Simulation summary

We ran WC on Cs2PdS2 [#71] and found that its directionally averaged hole effective mass (harmonic mean) is 1.088 m0.
We ran DFT-r2SCAN on KRbLi2ZrTe4 [#3] and found that its directionally averaged hole effective mass (harmonic mean) is 0.698 m0, its maximum phonon frequency at Γ (simulation cell) is 366.7 1/cm and its enthalpy of mixing ΔH_mix from the C222 end members Rb2Li2ZrTe4 and K2Li2ZrTe4 is 0.352 meV per atom.
When Li2SrPbSb2 [#164] is calculated with DFT-r2SCAN, the directionally averaged hole effective mass (harmonic mean) is 0.256 m0 and the optical transition energy (median) is 2.193 eV.
We ran DFT-PBEsol on Ca3ZnO4 [#139] (remark: doubtful) and found that its directionally averaged hole effective mass (harmonic mean) is 1.051 m0.
When MgGeN2 (magnesium germanium nitride) [#156] is calculated with DFT-r2SCAN (remark: doubtful), the directionally averaged hole effective mass (harmonic mean) is 0.633 m0.
When WMo2S2Se4 [#8] is calculated with r2SCAN+D3(BJ), the directionally averaged hole effective mass (harmonic mean) is 0.834 m0.
When Sc2InGaO6 [#164] is calculated with DFT (LDA), the directionally averaged hole effective mass (harmonic mean) is 0.697 m0.
When K4Pt2S2TeSe [#8] is calculated with DFT-PBEsol (remark: doubtful), the directionally averaged hole effective mass (harmonic mean) is 1.724 m0.
We ran DFT-r2SCAN on Na2LiAg3C6 [R32] and found that its directionally averaged hole effective mass (harmonic mean) is 1.573 m0, its maximum phonon frequency at Γ (simulation cell) is 2011 1/cm and its enthalpy of mixing ΔH_mix from the P-6m2 end members LiAgC2 and NaAgC2 is 2.670 meV per atom.
We ran rVV10 on NiSnSeS2 [#12] and found that its directionally averaged hole effective mass (harmonic mean) is 1.194 m0, its G_VRH is 10.40 GPa, its Young's modulus (Voigt–Reuss–Hill average) is 27.94 GPa and its Poisson's ratio ν_H in the Hill approximation is 0.344.
When K2SrSnS4 [#121] is calculated with HLE16, the directionally averaged hole effective mass (harmonic mean) is 2.174 m0.
We ran TASK on CuAl3P2Te2 [P-4m2] (remark: doubtful) and found that its directionally averaged hole effective mass (harmonic mean) is 0.524 m0.
When Rb4HCl2Br [P2/m] is calculated with DFT-PBEsol (remark: doubtful), the directionally averaged hole effective mass (harmonic mean) is 4.331 m0.
When LaHI2 [#160] is calculated with DFT (LDA), the directionally averaged hole effective mass (harmonic mean) is 1.441 m0.
We ran MS0 on BaSrHf2O6 [#146] (remark: doubtful) and found that its directionally averaged hole effective mass (harmonic mean) is 3.163 m0.
When Mg2Zn2STe3 [#6] is calculated with DFT-PBEsol, the directionally averaged hole effective mass (harmonic mean) is 0.301 m0, the G_VRH is 17.10 GPa, the Young's modulus (Voigt–Reuss–Hill average) is 45.47 GPa, the Poisson's ratio ν_H in the Hill approximation is 0.330 and the polycrystalline P-wave velocity is 3.903 km/s.